dissociation of adsorbed SiCl₂OCH(CH₃)₂ into adsorbed CH₃CH(CH₃)O and SiCl₂ on the Si-terminated C54 TiSi₂(111) surface by harmonic transition-state theory on rev-vdW-DF2 (remark: this method missed its lab check on barriers) → log₁₀ of the forward rate constant k_f (s⁻¹) at 200 °C 6.1, log₁₀ of the forward rate constant k_f (s⁻¹) at 300 °C 7.4, log₁₀ of the forward rate constant k_f (s⁻¹) at 400 °C 8.2, log10(k_rev/s⁻¹) at 300 °C, per site at unit coverages 10.4
the reaction cyclo[CH2CH2CH2CH2CH]* → cyclo[CH2CH2CH2CHCH]* + H* on Si-terminated MnP-type RhSi(011) (axes b < a < c) by harmonic transition-state theory on RPBE//rev-vdW-DF2 → log₁₀ of the forward rate constant k_f (s⁻¹) at 200 °C 1.3, log₁₀ of the forward rate constant k_f (s⁻¹) at 300 °C 3.4, log₁₀ of the forward rate constant k_f (s⁻¹) at 400 °C 4.8, log10(k_rev/s⁻¹) at 300 °C, per site at unit coverages 7.9
*SiBrCl → *SiCl + *Br on Mo₃Si(110) (Si-terminated) by harmonic transition-state theory on RPBE//rev-vdW-DF2 → log₁₀ of the forward rate constant k_f (s⁻¹) at 200 °C 9.7, log₁₀ of the forward rate constant k_f (s⁻¹) at 300 °C 10.3, log₁₀ of the forward rate constant k_f (s⁻¹) at 400 °C 10.7, log10(k_rev/s⁻¹) at 300 °C, per site at unit coverages 9.1
bond-breaking step that turns adsorbed CH₃NH into adsorbed CH₂NH plus hydrogen adatom on Si/Ti-terminated Ti₅Si₃(0001) by harmonic transition-state theory on rev-vdW-DF2 (remark: this method missed its lab check on barriers; the program warned about an electronic state) → log₁₀ of the forward rate constant k_f (s⁻¹) at 200 °C 5.3, log₁₀ of the forward rate constant k_f (s⁻¹) at 300 °C 6.6, log₁₀ of the forward rate constant k_f (s⁻¹) at 400 °C 7.5, log10(k_rev/s⁻¹) at 300 °C, per site at unit coverages -2.2
dissociation step *Mo(CH₃)Br₃ → *MoBr₃ + *CH₃ on the (110) facet of Mo by harmonic transition-state theory on RPBE//rev-vdW-DF2 (remark: the path may rise further; only an estimate, as no saddle converged; a reactant or product has no intact minimum; further bonds break past the saddle) → log₁₀ of the forward rate constant k_f (s⁻¹) at 200 °C 11.3, log₁₀ of the forward rate constant k_f (s⁻¹) at 300 °C 11.5, log₁₀ of the forward rate constant k_f (s⁻¹) at 400 °C 11.7
the reaction Ta((CH3)3CN)(N(CH3)2)2(NH3)* → Ta((CH3)3CN)(HN(CH3)2)(N(CH3)2)(NH2)* on N-terminated ε-TaN(10-11) by harmonic transition-state theory on optB88-vdW//rev-vdW-DF2 (remark: the same calculation in rev-vdW-DF2 missed its lab check on barriers) → log₁₀ of the forward rate constant k_f (s⁻¹) at 200 °C 6.3, log₁₀ of the forward rate constant k_f (s⁻¹) at 300 °C 7.5, log₁₀ of the forward rate constant k_f (s⁻¹) at 400 °C 8.3, log10(k_rev/s⁻¹) at 300 °C 5.4
surface step TiBr* + H* → Ti* + HBr* over Al-terminated Al₃Ti(110) by harmonic transition-state theory on RPBE//rev-vdW-DF2 (remark: the program warned about an electronic state; a lower minimum lies just before the saddle; the saddle is mainly another motion than the bond's breaking) → log10 of the forward rate constant in site⁻¹ s⁻¹ at 200 °C and unit coverages -10.3, log10 of the forward rate constant in site⁻¹ s⁻¹ at 300 °C and unit coverages -6.0, log10 of the forward rate constant in site⁻¹ s⁻¹ at 400 °C and unit coverages -3.0
surface reaction CH₄* → CH₃* + H* on the Si-terminated PtSi(011) surface (axes b < a < c) by harmonic transition-state theory on RPBE//rev-vdW-DF2 → log₁₀ of the forward rate constant k_f (s⁻¹) at 200 °C -3.5, log₁₀ of the forward rate constant k_f (s⁻¹) at 300 °C -1.1, log₁₀ of the forward rate constant k_f (s⁻¹) at 400 °C 0.6, log10(k_rev/s⁻¹) at 300 °C, per site at unit coverages -7.3, log10 of the reactive uptake coefficient per gas-surface collision at T = 300 °C -14.6
*IrCl(CO)₃ + *B → *Ir(CO)₃ + *BCl on Ir(111) by harmonic transition-state theory on RPBE//rev-vdW-DF2 → log10 of the forward rate constant in site⁻¹ s⁻¹ at 200 °C and unit coverages 6.8, log10 of the forward rate constant in site⁻¹ s⁻¹ at 300 °C and unit coverages 7.8, log10 of the forward rate constant in site⁻¹ s⁻¹ at 400 °C and unit coverages 8.5, log10(k_rev/s⁻¹) at 300 °C, per site at unit coverages -5.0
reaction Ni(iPr-amd)2* → Ni(iPr-amd)* + iPr-amd* on Ni-terminated δ-Ni2Si(100) (axes b < a < c), iPr-amd: N,N'-diisopropylacetamidinate by harmonic transition-state theory on RPBE//rev-vdW-DF2 (remark: DFT didn't follow the whole path; the reactant is unbound in this method, so this means little) → log₁₀ of the forward rate constant k_f (s⁻¹) at 200 °C 9.9, log₁₀ of the forward rate constant k_f (s⁻¹) at 300 °C 10.5, log₁₀ of the forward rate constant k_f (s⁻¹) at 400 °C 11.0
the reaction acac* + O* → CH3C(O)CHC(CH2)O* + OH* on Ni(111), acac: acetylacetonate by harmonic transition-state theory on rev-vdW-DF2 (remark: this method missed its lab check on barriers; no saddle was found on the path) → log10 of the forward rate constant in site⁻¹ s⁻¹ at 200 °C and unit coverages 3.4, log10 of the forward rate constant in site⁻¹ s⁻¹ at 300 °C and unit coverages 5.2, log10 of the forward rate constant in site⁻¹ s⁻¹ at 400 °C and unit coverages 6.5, log10(k_rev/s⁻¹) at 300 °C, per site at unit coverages 6.2
the reaction Rh(CH2CHCH2)(CO)* → Rh(CO)* + CH2CHCH2* on Rh(211) by harmonic transition-state theory on r2SCAN+rVV10//rev-vdW-DF2 (remark: the same calculation in rev-vdW-DF2 missed its lab check on barriers; no saddle, and the path may rise further; the slab's lower magnetic state isn't used) → log₁₀ of the forward rate constant k_f (s⁻¹) at 200 °C 11.6, log₁₀ of the forward rate constant k_f (s⁻¹) at 300 °C 11.8, log₁₀ of the forward rate constant k_f (s⁻¹) at 400 °C 11.9, log10(k_rev/s⁻¹) at 300 °C, per site at unit coverages 10.8
reaction CH* → C* + H* on Si-terminated tetragonal MoSi2(112) by harmonic transition-state theory on rev-vdW-DF2 (remark: this method missed its lab check on barriers; the surface itself rearranges) → log₁₀ of the forward rate constant k_f (s⁻¹) at 200 °C -5.3, log₁₀ of the forward rate constant k_f (s⁻¹) at 300 °C -2.1, log₁₀ of the forward rate constant k_f (s⁻¹) at 400 °C 0.2, log10(k_rev/s⁻¹) at 300 °C, per site at unit coverages 5.4
the reaction CH3NH2* → CH3NH* + H* on Sc/Si-terminated ScSi(010) (axes c < a < b) by harmonic transition-state theory on rev-vdW-DF2 (remark: this method missed its lab check on barriers; the program warned about an electronic state) → log₁₀ of the forward rate constant k_f (s⁻¹) at 200 °C 3.9, log₁₀ of the forward rate constant k_f (s⁻¹) at 300 °C 5.3, log₁₀ of the forward rate constant k_f (s⁻¹) at 400 °C 6.3
Ti(NH)Br₂* fragmentation step giving TiBr₂* + NH* on a TiN(100) slab with an N/Ti mixed termination by harmonic transition-state theory on RPBE//rev-vdW-DF2 (remark: the saddle has no imaginary mode on a rigid slab; the barrier may be too low, as DFT didn't follow the whole path) → log₁₀ of the forward rate constant k_f (s⁻¹) at 200 °C -16.3, log₁₀ of the forward rate constant k_f (s⁻¹) at 300 °C -11.3, log₁₀ of the forward rate constant k_f (s⁻¹) at 400 °C -7.7, log10(k_rev/s⁻¹) at 300 °C, per site at unit coverages 4.3
the reaction CH3CCH2* → CH2CCH2* + H* on Al-terminated θ-CuAl2(001) by harmonic transition-state theory on optB88-vdW//rev-vdW-DF2 (remark: the same calculation in rev-vdW-DF2 missed its lab check on barriers) → log₁₀ of the forward rate constant k_f (s⁻¹) at 200 °C -1.9, log₁₀ of the forward rate constant k_f (s⁻¹) at 300 °C 0.7, log₁₀ of the forward rate constant k_f (s⁻¹) at 400 °C 2.5, log10(k_rev/s⁻¹) at 300 °C, per site at unit coverages 3.6
bond scission in CHC* yielding C2* + H* on Si-terminated TiSi(210) (axes chosen so that b < c < a) by harmonic transition-state theory on rev-vdW-DF2 (remark: this method missed its lab check on barriers) → log₁₀ of the forward rate constant k_f (s⁻¹) at 200 °C 2.4, log₁₀ of the forward rate constant k_f (s⁻¹) at 300 °C 4.3, log₁₀ of the forward rate constant k_f (s⁻¹) at 400 °C 5.6, log10(k_rev/s⁻¹) at 300 °C, per site at unit coverages 7.5
bond-breaking step that turns adsorbed CH₃C(CH₃)NCCHN into adsorbed CH₃C(CH₂)NCCHN plus hydrogen adatom on Co/Si-terminated CoSi(100) by harmonic transition-state theory on RPBE//rev-vdW-DF2 → log₁₀ of the forward rate constant k_f (s⁻¹) at 200 °C 5.2, log₁₀ of the forward rate constant k_f (s⁻¹) at 300 °C 6.5, log₁₀ of the forward rate constant k_f (s⁻¹) at 400 °C 7.5, log10(k_rev/s⁻¹) at 300 °C, per site at unit coverages 8.7
surface reaction CH₃OH_ads → CH₃_ads + OH_ads on RuAl(100), Al termination by harmonic transition-state theory on r2SCAN+rVV10//rev-vdW-DF2 (remark: the same calculation in rev-vdW-DF2 missed its lab check on barriers; a structure isn't fully relaxed) → log₁₀ of the forward rate constant k_f (s⁻¹) at 200 °C 6.3, log₁₀ of the forward rate constant k_f (s⁻¹) at 300 °C 7.7, log₁₀ of the forward rate constant k_f (s⁻¹) at 400 °C 8.8, log10(k_rev/s⁻¹) at 300 °C, per site at unit coverages -7.1, log10 of the reactive uptake coefficient per gas-surface collision at T = 300 °C -1.5
the reaction Al(CH3)2Cl* → Al(CH3)2* + Cl* on Al/Rh-terminated RhAl(110) by harmonic transition-state theory on optB88-vdW//rev-vdW-DF2 (remark: the same calculation in rev-vdW-DF2 missed its lab check on barriers) → log₁₀ of the forward rate constant k_f (s⁻¹) at 200 °C 11.7, log₁₀ of the forward rate constant k_f (s⁻¹) at 300 °C 11.9, log₁₀ of the forward rate constant k_f (s⁻¹) at 400 °C 12.1, log10(k_rev/s⁻¹) at 300 °C, per site at unit coverages 12.5, log10 of the reactive uptake coefficient per gas-surface collision at T = 300 °C 0.0
surface reaction IrH(PF₃)₄* → Ir(PF₃)₄* + H* on the Si-terminated IrSi(011) surface (axes b < a < c) by harmonic transition-state theory on rev-vdW-DF2 (remark: this method missed its lab check on barriers; the barrier may be too low, as DFT didn't follow the whole path) → log₁₀ of the forward rate constant k_f (s⁻¹) at 200 °C 10.6, log₁₀ of the forward rate constant k_f (s⁻¹) at 300 °C 11.0, log₁₀ of the forward rate constant k_f (s⁻¹) at 400 °C 11.3, log10(k_rev/s⁻¹) at 300 °C, per site at unit coverages 6.8, log10 of the reactive uptake coefficient per gas-surface collision at T = 300 °C -0.5
the reaction Co(C2H5)Cl* + H* → CoCl* + C2H6* on Al/Co-terminated CoAl(110) by harmonic transition-state theory on optB88-vdW//rev-vdW-DF2 (remark: the same calculation in rev-vdW-DF2 missed its lab check on barriers; the program warned about an electronic state; only an estimate, as no saddle converged) → log10 of the forward rate constant in site⁻¹ s⁻¹ at 200 °C and unit coverages 7.8, log10 of the forward rate constant in site⁻¹ s⁻¹ at 300 °C and unit coverages 8.8, log10 of the forward rate constant in site⁻¹ s⁻¹ at 400 °C and unit coverages 9.5, log10(k_rev/s⁻¹) at 300 °C, per site at unit coverages 7.5
the reaction W(CH3)* + O* → W(CH2)* + OH* on W(110) by harmonic transition-state theory on rev-vdW-DF2 (remark: this method missed its lab check on barriers) → log10 of the forward rate constant in site⁻¹ s⁻¹ at 200 °C and unit coverages -1.5, log10 of the forward rate constant in site⁻¹ s⁻¹ at 300 °C and unit coverages 0.7, log10 of the forward rate constant in site⁻¹ s⁻¹ at 400 °C and unit coverages 2.3, log10(k_rev/s⁻¹) at 300 °C, per site at unit coverages 9.5
the reaction cyclo[CCHCHCHCH]* → cyclo[CCCHCHCH]* + H* on Ni/Si-terminated NiSi(111) precovered with 13.0 Si per nm², 1.16 nm² cell by harmonic transition-state theory on optB88-vdW//rev-vdW-DF2 (remark: the same calculation in rev-vdW-DF2 missed its lab check on clean surfaces' barriers) → log₁₀ of the forward rate constant k_f (s⁻¹) at 200 °C 2.2, log₁₀ of the forward rate constant k_f (s⁻¹) at 300 °C 4.1, log₁₀ of the forward rate constant k_f (s⁻¹) at 400 °C 5.5, log10(k_rev/s⁻¹) at 300 °C, per site at unit coverages -1.1